Simulation summary

the reaction Zn(C2H5)* + H* → Zn* + C2H6* on W(110)
functional: rev-vdW-DF2
remark: this method missed its lab check; a lower path, on which other bonds change too, may exist
barrier height from the separately adsorbed reactants: 1.48 eV

reaction Ru(acac)2(CO)2* → Ru(CH3C(O)CC(CH3)O)(acac)(CO)2* + H* on Al-terminated RuAl(100), acac: acetylacetonate
functional: harmonic transition-state theory on rev-vdW-DF2
remark: this method missed its lab check on barriers; a bond is so stretched that an adsorbate may be little more than its pieces
log₁₀(k_−1/s⁻¹), reverse step, per site with θ = 1 for each reacting adsorbate, T = 300 °C: -3.8

an isolated pair of neutral S and Re atoms, lowest electronic state found, spin-unrestricted
functional: scalar-relativistic r2SCAN
⟨S²⟩(R = 0.6 Å): 3.75
⟨S²⟩(R = 0.7 Å): 3.76
⟨S²⟩(R = 0.8 Å): 3.76
⟨S²⟩(R = 0.9 Å): 0.76
⟨S²⟩(R = 1 Å): 0.77
⟨S²⟩(R = 1.1 Å): 0.75

electron-induced heterolytic cleavage (CF₃)₂C=CH₂ → CF₃C(CF₂)CH₂⁺ + F⁻ in the gas phase, parent molecule: hexafluoroisobutene
functional: ωB97M-V//ωB97X-D3(BJ)
remark: not checked against measurements
0 K thermochemical limit for the reaction: 9.61 eV

reaction MoH2(EtCp)2* + H* → MoH2(EtCp)* + EtCpH* on Mo(110), EtCpH: 1-ethylcyclopentadiene
functional: harmonic transition-state theory on RPBE//rev-vdW-DF2
remark: a much lower path may exist; only an estimate, as no saddle converged
log10 of the forward rate constant in site⁻¹ s⁻¹ at 200 °C and unit coverages: -12.8
log10 of the forward rate constant in site⁻¹ s⁻¹ at 300 °C and unit coverages: -8.2
log10 of the forward rate constant in site⁻¹ s⁻¹ at 400 °C and unit coverages: -5.0
log₁₀(k_−1/s⁻¹), reverse step, per site with θ = 1 for each reacting adsorbate, T = 300 °C: -5.8

CH₂NH₂(a) → CH₂(a) + NH₂(a), NiAl(110), Al/Ni termination
functional: harmonic transition-state theory on r2SCAN+rVV10//rev-vdW-DF2
remark: the same calculation in rev-vdW-DF2 missed its lab check on barriers
log10 of the forward rate coefficient in s⁻¹ at 200 °C: 1.5
log10 of the forward rate coefficient in s⁻¹ at 300 °C: 3.7
log10 of the forward rate coefficient in s⁻¹ at 400 °C: 5.2
log₁₀(k_−1/s⁻¹), reverse step, per site with θ = 1 for each reacting adsorbate, T = 300 °C: 3.2

gaseous IrCp(CO)(PF3)⁻, doublet, anion of: carbonyl(cyclopentadienyl)(trifluorophosphine)iridium
functional: ωB97X-D3(BJ)
net Hirshfeld charge on the Ir atom: -0.07 e
Hirshfeld charge of the cyclopentadienyl ligand: -0.44 e
sum of Hirshfeld atomic charges over the CO ligand: -0.25 e
net charge on the trifluorophosphine ligand from Hirshfeld population analysis: -0.24 e
Hirshfeld ρs(Ir): 0.41
cyclopentadienyl ligand spin population from Hirshfeld analysis: 0.25

InGaZnO4 (P2/m), Hf on In's site, Ga and Zn ordered in rows, charge +1, on the In site with 6 O at 2.17 to 2.23 Å, atom: O with 2 Ga at 1.86 to 2.06 Å and 2 Zn at 2.04 Å, 5.0 Å from the defect
functional: r2SCAN ΔSCF
remark: such values missed their lab check
O 1s binding energy shift with respect to the corresponding site in the pristine bulk: 0.71 eV
O 1s core-level shift with respect to the site-averaged pristine bulk value: 0.78 eV
O 1s BE shift due to initial-state effects, relative to the same lattice site in the pristine bulk: 0.73 eV
core-hole screening component of the oxygen 1s XPS chemical shift vs. the same crystallographic site in the defect-free crystal: -0.02 eV

surface reaction CH₃CCHC_ads → CH₂CCHC_ads + H_ads on NiSi(111), Ni/Si termination
functional: optB88-vdW//rev-vdW-DF2
remark: the same calculation in rev-vdW-DF2 missed its lab check
transition-state energy relative to the adsorbed reactant: 1.42 eV

Ru (Fm3̄m, No. 225), intrinsic-type stacking fault on the (111) plane
functional: PBEsol on r2SCAN geometries
fault energy per unit area: -586 mJ/m²

β-Si₃N₄(0001) with surface group densities of 6.0 nm⁻² for OH and 6.0 nm⁻² for NH, etch step (*N)SiF3 + HCl(g) → *NH + SiClF3(g) (HCl breaking the last Si-N back bond; once the site has reacted with 2 HF), simulation box with 1.50 nm² in-plane area
functional: transition-state theory on rev-vdW-DF2//r2SCAN+rVV10
remark: r2SCAN+rVV10 missed its lab check on barriers; the reference surface relaxed to a lower form; the surface is metastable, as it has a lower form
base-10 logarithm of the reaction rate in s⁻¹ per unoccupied site, starting from the gaseous reactant at 1 Torr and 25 °C: -7.4
base-10 logarithm of the reaction rate in s⁻¹ per unoccupied site, starting from the gaseous reactant at 1 Torr and 250 °C: -3.3
base-10 logarithm of the reaction rate in s⁻¹ per unoccupied site, starting from the gaseous reactant at 1 Torr and 600 °C: -1.0
log₁₀ of the surface reaction rate constant k (s⁻¹) from the adsorbed state at 25 °C: -4.0
log₁₀ of the surface reaction rate constant k (s⁻¹) from the adsorbed state at 250 °C: 2.9
log₁₀ of the surface reaction rate constant k (s⁻¹) from the adsorbed state at 600 °C: 6.6

clean monoclinic HfO₂(1̄11) surface, Cl atom (in Cl4Si2; bonded to Si; one of 2 alike) of reacted Si2Cl6 (split into Cl4Si2 (on Hf and O) and 2 × Cl (on Hf)), adsorbed at an areal density of 0.76/nm²
functional: r2SCAN ΔSCF on r2SCAN+rVV10 geometries
remark: its lab check passed, but had no case like this; other products may be lower
Cl 2p3/2 XPS binding energy referred to the vacuum level of the surface before adsorption and calibrated to a single measured peak: 205.56 eV

w-GaN:Sc with Sc at 41.7% of cation sites, film orientation (0001), -2% biaxial strain, Ga₂₈Sc₂₀N₄₈ simulation cell, one quasi-random structure
functional: DFT (r2SCAN)
remark: not checked against measurements
clamped static relative permittivity perpendicular to the c axis: 10.64
κ33 (static, fixed strain): 12.54

2H-WS2 (P63/mmc) with P on 1% of the S sites (3.7×10²⁰ cm⁻³), bulk layered crystal, periodic array of neutral dopants, at the undoped r2SCAN+rVV10 lattice, no spin-orbit coupling
functional: r2SCAN on r2SCAN+rVV10 geometries
remark: not checked against measurements
depth of EF below the valence-band edge for rigid undoped-host bands with the same hole count: 0.268 eV
rigid-band DOS at EF of the host at the same p-type carrier concentration: 2.1e+21 per eV per cm³

wurtzite-type ZnO(0001) capacitor with Si-terminated CoSi₂(111) electrodes at zero bias, 8 cation layers in the film, CoSi₂ (CaF2 prototype) strained to the film's in-plane lattice, sharp-interface monodomain model
functional: RPBE on r2SCAN+rVV10 geometries
remark: the same calculation in r2SCAN+rVV10 missed its lab check; an electrode reconstructed; carriers spilled into the film in r2SCAN+rVV10, so barriers and fields reflect a pinned band edge, not the interface; includes any change in the interface's bonding
Φn(P away from electrode) − Φn(P toward electrode): -0.85 eV

gaseous Ti(iPr)Cl3⁻, doublet, anion of: trichloro(isopropyl)titanium
functional: ωB97X-D3(BJ)
net Hirshfeld charge on the Ti atom: 0.29 e
Hirshfeld charge q(iPr): -0.30 e
algebraically smallest Hirshfeld charge of an individual chlorine atom: -0.34 e
most positive Hirshfeld charge on a single Cl atom: -0.31 e
Hirshfeld ρs(Ti): 0.91
Hirshfeld spin population on the isopropyl ligand: 0.01

LiO₃Ta (R3c, No. 161), LiNbO₃-type phase, under pure shear stress on (011̄2) along [01̄11]
functional: DFT (PBEsol)
true shear stress τ at γ = 1.4%: 1.15 GPa
true shear stress τ at γ = 3.5%: 2.90 GPa
true shear stress τ at γ = 7%: 5.90 GPa
true shear stress τ at γ = 10.5%: 8.87 GPa
true shear stress τ at γ = 14%: 11.6 GPa
true shear stress τ at γ = 17.5%: 13.3 GPa

L12 ScIr3 (Pm-3m), (001) top surface, current along [100], single crystal with fully diffuse surfaces
functional: r2SCAN + a Boltzmann size-effect model
remark: not checked against measurements; its bulk resistivity comes from a calculation that missed its lab check
line resistivity at 295 K (5 nm CD, aspect ratio 1): 36.1 micro-ohm cm
line resistivity at 295 K (10 nm CD, aspect ratio 1): 28.6 micro-ohm cm
line resistivity at 295 K (20 nm CD, aspect ratio 1): 24.8 micro-ohm cm

reaction Me-amd* → CH3NC(CH2)NCH3* + H* on Si-terminated IrSi(011) (axes b < a < c), Me-amd: N,N'-dimethylacetamidinate
functional: r2SCAN+rVV10//rev-vdW-DF2
remark: the same calculation in rev-vdW-DF2 missed its lab check
transition-state energy relative to the adsorbed reactant: 1.26 eV

third transition state for Si–O bond cleavage in SiF₃-OSi(OSiH₃)₃ (SiO₂ cluster model) by HF in water, 3 further explicit waters, etchant at 1 mol/L, associative path; at this point: H transfer
functional: B3LYP-D4/C-PCM
length of the Si–O bond to the leaving group: 1.814 Å
magnitude of the imaginary frequency ν‡: 477 cm⁻¹

bare Mo(110) versus 4H-SiC(0001), with one H on each top Si atom, initial uptake of MoO2Cl2 after the inhibitor aniline (100 Pa; a full layer wherever it stays), precursor partial pressure 10 Pa
functional: transition-state theory on r2SCAN+rVV10 (no better than guessing on published processes)
remark: this method missed its lab check on sticking probabilities; first steps on ideal surfaces, not a film's selectivity; the limits are for a further step that takes 1 s or no time; this approach missed its lab check on selectivity; uptake on Mo(110) may be too high
lower limit of log10 of the uptake rate on Mo(110) over that on H-terminated SiC (250 °C): 5.8
lower limit of log10 of the uptake rate on Mo(110) over that on H-terminated SiC (400 °C): 2.1
lower limit of log10 of the uptake rate on Mo(110) over that on H-terminated SiC (550 °C): 1.7
upper limit of log10 of the uptake rate on Mo(110) over that on H-terminated SiC (250 °C): 13.3
upper limit of log10 of the uptake rate on Mo(110) over that on H-terminated SiC (400 °C): 12.3
upper limit of log10 of the uptake rate on Mo(110) over that on H-terminated SiC (550 °C): 13.0

(001)-oriented polar orthorhombic HfO₂ (space group Pca2_1) between short-circuited molybdenum-terminated MoN(0001) electrodes, 8 cation planes thick, NiAs-type MoN strained to fit the film, abrupt single-domain model, polarization counted from cubic fluorite, at the interface that the polarization points away from
functional: r2SCAN+rVV10
remark: not checked against measurements; the electrode is strained by up to 5.7%
interplanar distance from the film's interfacial cation layer to the nearest electrode plane: 2.72 Å
buckling of the first electrode layer: 0.26 Å
Bader charge per unit area of the electrode half nearer the interface: 3.61 e/nm²
mean Bader charge on the outermost oxygen atoms of the film: -1.25 e
maximum height of the film's O atoms above its outermost cation plane: 1.75 Å

amorphous In-Ga-Zn oxide (In:Ga:Zn = 3:1:2), Zn atom (neighbours O at 1.95, 1.95, 1.98 and 2.10 Å; nearest metal Ga at 2.98 Å), defect-free, quenched sample 3
functional: DFT (r2SCAN)
remark: not checked against measurements; a learned potential made the glass
Zn 1s XPS binding energy shift (initial-state approximation) referenced to the mean of all Zn sites in the defect-free film: -0.03 eV

H interstitial in amorphous In-Ga-Zn-O (In:Ga:Zn = 2:1:3)
functional: HSE06 (relaxed in HSE06) + transition-state theory with r2SCAN prefactors
remark: a learned potential made the glass; the activation energy is too high, to judge by measurements
SD over samples of the activation energy for defect diffusion (charge +1, 100–400 °C): 0.14 eV

methylated a-SiO₂ representing SiOCH, with surface densities of 2.8 nm⁻² for Si-CH₃ and 1.4 nm⁻² for OH, tricarbonyl(2,3-dimethylbutadiene)ruthenium adsorbed, 1.45 nm² of surface per supercell
functional: transition-state theory on r2SCAN+rVV10
remark: not checked against measurements; one patch of a glass that a learned potential made; the slab may have a lower form
log10 of the molecular desorption rate constant in s⁻¹ at 150 °C: 11.8

D1a Ni₄W, at the r2SCAN equilibrium geometry
functional: hybrid DFT (HSE06)
⟨vF⟩: 4.24 ×10⁵ m/s

non-crystalline Al₂O₃ with 7.2 surface OH groups per square nanometer, reaction CF3C2H4SH → C3H4F3S* + H* (by S-H scission), 1.11 nm² of surface per supercell
functional: rev-vdW-DF2//r2SCAN+rVV10
remark: not checked against measurements; one patch of a glass that a learned potential made; the slab has a lower form
reaction energy to the adsorbed products, relative to the separated reactants: -0.55 eV

GaN (P6₃mc, No. 186), silicon on a nitrogen site at an I2-type (0001) stacking fault, q = -1
functional: DFT (r2SCAN)
shortest interatomic distance from Si at the site adjacent to the fault plane (closest site): 2.189 Å
Si nearest-neighbour distance far from the fault plane: 2.19 Å

gas-phase reaction AlEt3(AsH3) → AlEt3 + AsH3
functional: PBE0-D3(BJ)
Al-As bond length to the leaving ligand in the reactant: 2.714 Å
Σ(Wiberg-Mayer bond orders) to the leaving ligand: 0.43
compliance-based force constant of the bond that breaks: 34 N/m
total Bader charge of the departing ligand in the reactant complex: 0.04 e
electronic bond dissociation energy without fragment relaxation: 60 kJ/mol

clean TiN (100) facet, reaction HfCl4 → HfCl3* + Cl* at a full inhibitor layer of trimethoxy(propyl)silane (bound by Si(nPr)(OMe)3 → SiC5H13O2* + CH3O*; 1.7 per nm²), supercell area 1.78 nm², p_gas = 10 Pa
functional: transition-state theory on rev-vdW-DF2//r2SCAN+rVV10
remark: not checked against measurements; from a constrained structure, not a true saddle; with estimated vibrations
common logarithm of the rate coefficient for the reverse process (per second) at 250 °C: 3.6
log10 of the reactive sticking probability at 250 °C: 0.0

gas-phase dissociation AcOtBu → tBu + OAc, parent molecule: tert-butyl acetate
functional: PBE0-D3(BJ)//ωB97X-D3(BJ)
remark: not checked against measurements
BDE(0 K): 3.43 eV

amorphous Ta2O5 with 4.7 OH per nm², MoO2Cl2 adsorbed on a full inhibitor layer of butylphosphonic acid (bound by BuPO3H2 + OH* → PC4H10O3* + H2O; 4.7 per nm²), less one molecule per cell,, 1.27 nm² cell
functional: transition-state theory on optB88-vdW//r2SCAN+rVV10
remark: not checked against measurements; one patch of a glass that a learned potential made; the reference layer relaxed to a lower form; the slab has a lower form; with estimated vibrations
Arrhenius Ea for molecular desorption at 400 °C: 1.23 eV
log10 of the molecular desorption rate constant in s⁻¹ at 250 °C: 6.0
log10 of the molecular desorption rate constant in s⁻¹ at 400 °C: 8.7
log10 of the molecular desorption rate constant in s⁻¹ at 550 °C: 10.3